HSE06+BSE predicts that rhombohedral CaS2C2O6Cl6 (space group R-3) has an EB of the lowest-lying direct exciton of 2.255 eV, an excitation energy of the lowest-lying bright excitonic state of 5.473 eV and a real part of the complex refractive index at 589 nm with excitonic effects of 1.784. DFT-LDA predicts that BaSrCu2S2F2 (space group P4mm) has a ΔEf of -2.27 eV per atom. r2SCAN meta-GGA gives monoclinic In3Ga2SbAs4 (space group Cm) a mass density of 5.512 g/cm³, a ⟨dNN⟩ of 2.541 angstrom, an a-axis length of 14.15 angstrom, a lattice parameter b of 4.250 angstrom, a lattice constant c of 10.43 angstrom and an angle β between the conventional lattice vectors a and c of 119.6 degrees. GLLB-SC gives tetragonal Pb2Li2STeF2 (space group P4mm) (with the lattice vectors of Ba2Li2STeF2) a computed lowest direct bandgap of 2.506 eV. GGA-PBEsol predicts that orthorhombic NaMg2InSe4 (space group Aem2) (remark: doubtful) has a hole conductivity effective mass (directional harmonic mean) of 1.851 mₑ. GGA-PBEsol predicts that tetragonal LiIn5S4Se4 (space group P-42m) (uniaxial [110] strain of -1%) has a computed electronic band gap of 1.04 eV. GGA-PBEsol gives K2Au2ZrTe4 (space group C222) (C222 order with 100% unlike pairs) an a-axis length of 6.299 angstrom, a lattice parameter b of 14.29 angstrom, a lattice constant c of 6.296 angstrom, a mass density of 6.293 g/cm³ and a ⟨dNN⟩ of 2.963 angstrom. EV93 predicts that rhombohedral double perovskite Ba2BiTaO6 (P = 6 GPa) has an absorption edge at α = 10 μm⁻¹ of 3.431 eV, a spectral reflectance at 589 nm of 17.46 %, a real part of the complex refractive index at 589 nm of 2.436, an optical constant k at λ = 589 nm of 0.000, a real part of the complex refractive index at 193 nm of 1.951 and an optical constant k at λ = 193 nm of 1.547. r2SCAN0 gives monoclinic Cu2CdGeS3Te (space group Cm) a computed lowest direct bandgap of 2.150 eV. r2SCAN meta-GGA gives rhombohedral Sc2In2AlN5 (space group R3m) (R3m configuration, 12% heteroatomic pairs) a CBM effective mass of 0.66 mₑ. SevenNet-l3i5 (machine-learned potential) gives trigonal Ca2SeF2 (space group P-3m1) a bulk elastic modulus of 55 GPa. r2SCAN meta-GGA gives tetragonal RbLiZnTe2 (space group I-4m2) (remark: doubtful) a hole conductivity effective mass (directional harmonic mean) of 0.530 mₑ.